| Compound | Method | Hole barrier from the first layer into the second [eV] | Computed first layer's gap [eV] | Computed second layer's gap [eV] |
|---|---|---|---|---|
| PbTiO₃/KSb₀.₅Ta₀.₅O₃ heterostructure, strained to SrTiO₃ (001) | a dielectric-dependent hybrid + SOC | 1.72 | 2.41 | 5.48 |